DFT results

LAK on r²SCAN geometries predicts that an O atom (bonded to 1 In and 2 Ga at 1.86 to 2.16 Å) in glassy InGaZnO4 (pristine structure from quench run 6) (remark: such values missed their lab check; a learned potential made the glass) has a ¹⁷O C_Q of 5.43 MHz.